OH-terminated α-cristobalite SiO2(101) bearing 4.9 single Si–OH groups per square nanometer, C atom (in C5H14OSbSeSi; bonded to 2 H, O and C) of the adsorbed product of the step O-Sb(OEt)2* + Se(SiMe3)2 → O-Sb(OEt)(Se(SiMe3))* + SiMe3(OEt) (earlier: Sb(OEt)3 binds at O-H and loses OEt as EtOH), coverage 0.61 per nm² | PBEsol ΔSCF on r²SCAN+rVV10 geometries (remark: not checked against measurements; the product may have lower forms; less sure, as electrons probably drifted into a level that the hole pulls down) | core-level C 1s binding-energy shift (relative to C bonded to 2 H, O and C in gaseous Sb(OEt)3) 0.06 eV
hafnon (hafnium(IV) silicate), Si-Si pair (SiHf–SiHf), charge +2, spin 1, about C1 symmetry, nucleus: Si with 4 O at 1.60 to 1.71 Å, part of the defect, 7.06 Å from the atom with the most spin | DD-PBE0 on HSE06 geometries | atomic spin population (Voronoi partitioning) 0.000 electrons
(100)-(2×1) Si0.5Ge0.5 with one F on each dimer atom, etch step (*Si)2SiF2 + F(g) → (*Si)SiF3 + *Si• (F• breaking the Si-Si back bond; once the site has reacted with 1 F2), at a site where one Si atom starts bonded to F at 1.59, F at 1.59, Si at 2.34, Si at 2.35 Å, 1.22 nm² cell | r²SCAN+rVV10 (remark: its electronic state is in doubt; one random arrangement of the alloy) | zero-point vibrational energy correction to the reaction energy, separated reactants to product 0.06 eV
substitutional Ni at a Si site of the coincidence interface joining Si-terminated NiSi2(111) to N-terminated TiN(111), substituting on the most compressed Si site, one antisite atom per 0.88 nm², matched at 7:12 surface cells, rotated by 10.9°, TiN strained by -2.8% and -2.8% | r2SCAN (remark: not checked against measurements; an idealized interface, with no sites tried inside the TiN) | segregation energy relative to a substitutional site in bulk NiSi2 (negative = favorable segregation) 1.75 eV
amorphous In-Ga oxide (In:Ga = 1:5), O atom (bonded to 1 In and 2 Ga; 3.50 Å from the defect) at an O vacancy (charge +2; the missing O was bonded to 1 In and 2 Ga; nearest metals Ga at 2.4 Å, Ga at 2.6 Å, In at 2.6 Å, In at 3.0 Å and Ga at 3.1 Å) | r2SCAN (remark: not checked against measurements; a learned potential made the glass; includes a lasting rearrangement of the glass; without the cell's charged background, about 0.2 eV higher per unit of positive charge; with the core hole its sign may differ) | initial-state O 1s core-level binding energy shift relative to the O average in the defect-free film -0.02 eV | initial-state ΔBE(O 1s) vs. the same atom without the defect -0.46 eV
missing O atom with added S near the SiO2/Si(001) interface (model 2), 0.8 Å into the Si from interface 1 | HISS (remark: one site in one model; not checked against measurements) | passivation reaction energy (negative if exothermic) exchanging atoms with orthorhombic S8 (Fermi level at mid-gap of Si) -1.22 eV | ΔE_pass for H2S → H2 passivation (exothermic < 0), EF at midgap of Si -0.73 eV
Cu [Fm-3m], free-standing 1.07 nm thick (100) film, 6 atomic layers, with 7.8 Cl atoms/nm² adsorbed in an ordered layer on the top face, 300 K, current along [011] | PBEsol on rescaled r²SCAN geometries (remark: not checked against measurements) | G_ball/W 9.25 G₀/nm | ballistic conductance normalised to cross-sectional area 0.670 ×10¹⁵ S/m² | Sharvin conductance per unit area relative to the bulk value 0.567 | electrical conductivity normalized to the bulk value for the same constant relaxation time 0.465 | ballistic conductance ratio G/G_clean (same crystallographic direction) 0.583
Mg-doped wurtzite BeO with Mg on 25% of cation sites, stress-free, one quasi-random Be36Mg12O48 cell, uniform polarization reversal through the layered hexagonal structure | LDA | switched charge density along c divided by two (Ps) 107.2 μC/cm2
Mo3Si [Pm-3n], P migration by the interstitial mechanism | r²SCAN+rVV10 on rescaled r²SCAN geometries (remark: not checked against measurements) | activation barrier for 3D migration neglecting zero-point vibrational energy 0.15 eV | energy barrier to diffusion in 3D with zero-point vibrational energy from r2SCAN 0.12 eV
3C-carborundum [F-43m], substitutional Rh impurity at the Si site (RhSi), net spin 0 μB at charge +1 and 1 μB at charge 0 | HSE06 + one-dimensional multiphonon theory (remark: from an extrapolated curve; such values missed their lab check badly, and real capture can be far faster) | electron trapping cross-section at room temperature, direct multiphonon mechanism, trap charge +1 before capture 7.2e-14 cm² | electron trapping cross-section at 150 K, direct multiphonon mechanism, trap charge +1 before capture 1.3e-13 cm² | electron trapping cross-section at 450 K, direct multiphonon mechanism, trap charge +1 before capture 5.4e-14 cm² | electron capture coefficient Cn at room temperature by direct multiphonon capture, initial charge state +1 1.5e-06 cm³/s | Eσ for electron capture near 300 K, initial charge state q = +1 -0.02 eV
germanium, Sn-N pair (SnGe–NGe), net spin 0 μB at charge +1 and 1 μB at charge 0 | DD-r²SCAN (remark: depends on the cell's size; from an extrapolated curve; such barriers missed their lab check, and real ones can be far lower) | classical electron capture barrier at charge +1 from the configuration coordinate diagram 2.00 eV
decomposition of surface-bound CH3C(CH)O to surface-bound CH3CCH and oxygen adatom on Ir(100) | r²SCAN+rVV10//rev-vdW-DF2 (remark: the same calculation in rev-vdW-DF2 missed its lab check) | intrinsic activation energy of the surface step, from the adsorbed reactant 1.01 eV
aluminium nitride, substitutional Ag impurity at the Al site (AgAl), charge +1, 3 unpaired electrons | HSE06 (partly with r²SCAN force constants) + T-matrix (remark: not checked against measurements; the defect's scattering is probably a little low; a charged defect's resonance can depend on the cell's size; leaves out scattering by the defect's spin or reorientation; from a small supercell, whose images affect the defect strongly) | lowest resonant phonon-scattering frequency, sharp or broad, from the scattering phase shifts 3.4 THz
amorphous ZrF4, reaction Zr* + F* + H2(g) → ZrH* + HF(g) at a top Zr atom (originally bonded to 6 F), 1.39 nm² cell | ωB97M-V//r²SCAN+rVV10 (remark: not checked against measurements; one site of one small amorphous model) | reaction energy of the ligand's uptake 2.03 eV
fluorine-terminated bixbyite-type In2O3(111) with a F surface density of 3.4 nm⁻², reaction In* + 3 F* + PEt3(g) → In vacancy + InF3(PEt3)(g) at a top In atom (originally bonded to 3 O and 3 F), 1.78 nm² cell | ωB97M-V//r²SCAN+rVV10 (remark: not checked against measurements) | overall reaction energy per atom removed 4.85 eV
Be atom dissolved interstitially in amorphous TaC, relaxed from the largest voids, mean over sites | PBEsol on r²SCAN geometries (remark: not checked against measurements; a learned potential made the glass; the glass settled further at some sites) | heat of solution relative to bulk Be -0.79 eV